First-principles data

- Rh [Fm-3m], (311) surface, 4.6 Å film: DFT (PBEsol) surface energy 2.9 J/m2
- Cu2 In2 S3 Se1 [C2, No. 5], Hg_In, Hg doping level: 12.5%: DFT (PBEsol) lattice constant a 12.49 Å, lattice constant b 5.545 Å, lattice constant c 5.532 Å, mean distance from the doped site to its 4 nearest neighbours 2.559 Å, change in volume per atom -0.146 %
- InAlN2 [P3m1], (11-20) surface, 8.3 Å film: DFT (PBE) computed band gap 0.9 eV; vs expt.: Al0.5In0.5N (alloy, wurtzite, P63mc): optical gap 2.56 eV (film, sputtered on sapphire, degenerate n-type 10^20-10^21 cm-3, Burstein-Moss shifted)
- lithium oxide Li2O [Fm-3m, No. 225], (111) surface, 16.0 Å slab: DFT (PBEsol) (remark: doubtful: it includes the strain energy of another functional's geometry) surface energy 0.6 J/m2
- ordered Ga0.5Al1.5O3 [R3, No. 146], neutral H_i, 40-atom host supercell, chemical potentials taken from the elemental phases: SevenNet-0 (machine-learned potential) formation energy 1.7 eV
- As2 Ga1 In2 P1 [I-4m2, No. 119]: revPBE+D3 computed band gap 0.0 eV
- ordered Ta0.5Nb0.5W [C2/c, No. 15]: DFT-LDA (remark: doubtful: it includes the strain energy of another functional's geometry) formation energy 0.0 eV/atom
- Pt-Ni-Al compound PtNiAl2 [P21, No. 4]: DFT (PBEsol) volume 13 Å³/atom
- Ru-Ni-Al compound RuNiAl3 [I4mm, No. 107], neutral Ru_Ni, 25-atom host supercell, chemical potentials taken from the elemental phases: DFT (r2SCAN) formation energy -0.4 eV
- C1 In4 N3 [Pm-3m, No. 221]: DFT (PBEsol) lattice constant a 4.679 Å
- lithium sulfide Li2S [I4/mmm, No. 139], ε_biaxial = -1%, strain plane (001): WC computed widest gap near the Fermi level 3.127 eV, computed gap between filled and empty levels 3.127 eV
- Pt-Ga compound Pt2Ga3 [P-3m1, No. 164], (0001) surface, 20.9 Å slab: PET-MAD-S 1.6 (machine-learned potential) surface energy 1.2 J/m2